First-principles data

interstitial H near the SiO2/Si(111) interface, 5.2 Å from interface 1 in a-SiO2, bonded to 1 H for q = +1 and to 1 H for q = -1; TASK (remark: one site in one model; one charge is only metastable; its rebonding leaves an atom further out short of a bond; the defect moves or rebonds away from this site; the same calculation in HSE06 missed its lab check); transition level above valence band of Si (+1/0) -0.01 eV